Simulation summary

| Crystal | Space group | System | Method | Remark | Result |
|---|---|---|---|---|---|
| PbBi2TiO6 | R32 | at 6 gigapascals | HSE06 | - | computed minimum direct band gap 1.657 eV |
| HfZrBr3Cl3 | P31m | at 2 gigapascals | PBE+D3(BJ) | doubtful: the average over energy may be far from the value at the Fermi level itself, and can even change the other way | DOS within ~0.2 eV of E_F 0.308 states/eV per atom |
| HfTaSe4 | - | atomically thin sheet | PBE | - | length of lattice vector a 3.619 Å; unit-cell parameter b 6.295 Å; mean nearest-neighbour (NN) spacing 2.630 Å; distance between the outermost atomic planes 3.258 Å; shortest Hf–neighbor distance in the first coordination shell 2.671 Å; maximum first-shell Hf–neighbour separation r_max 2.676 Å |
| Ag3Sn | Pm-3m | - | SevenNet-l3i5 (machine-learned potential) | - | isotropic aggregate V_P 3.051 km/s; transverse acoustic velocity v_T in polycrystalline form 1.039 km/s; elastic-constant Debye temperature T_D 130.4 K |
| BaSrTi2O6 | Amm2 | - | MACE-MPA-0 (machine-learned potential) | - | average volume per atom 13 Å3/atom |
| Cs2CuCoF6 | Fm-3m | - | PBE | - | total magnetic moment per atom 0.3 μB per atom |
| GaVC2 | P6_3mc | - | r2SCAN | - | electron effective mass m* 0.71 m_e |
| SnSTe | F-43m | lattice fixed to that of MoSTe | PBEsol | - | shear modulus (VRH average) 17.22 GPa; Hill Young's modulus E_H 49.03 GPa; stiffness matrix element C11 133.2 GPa; stiffness matrix element C12 93.60 GPa; stiffness matrix element C44 15.69 GPa; Poisson's ratio (Hill) 0.423 |
| Ag2CO3 | C2/m | - | PBEsol | doubtful: the gap is so narrow that the bands may be inverted | harmonic average of the effective mass of holes over crystal directions 1.347 m_e |
| ordered Mg0.25Zn0.75O | P3m1 | +1% equibiaxial strain in (0001) | PBEsol | - | electron effective mass m* 0.19 m_e |
| 1T-NiTe2 | P-3m1 | -2% [0001] uniaxial strain | PBE+D3(BJ) | - | average transverse strain 0.543 % |
| Ge2SSe | P4/nmm | - | SevenNet-l3i5 (machine-learned potential) | - | lowest zone-center optical phonon frequency (negative if imaginary) -95.68 cm-1 |
| RbAgCuBr4 | P4/nmm | - | r2SCAN | - | average volume per atom 35 Å3/atom |
| Ba2SrTi3O9 | Cmmm | -2% equibiaxial strain in (001) | rigid-ion Morse (force field) | - | average volume per atom 12 Å3/atom |
| InGaAl2O6 | Cm | - | PBEsol | - | electron effective mass m* 0.29 m_e |
| HfTi2N3 | P2/m | - | PBE | - | length of lattice vector a 5.345 Å; unit-cell parameter b 3.089 Å; c-axis length 7.543 Å; volumetric mass density 8.432 g/cc; mean nearest-neighbour (NN) spacing 2.159 Å; β (conventional cell) 90.08 degrees |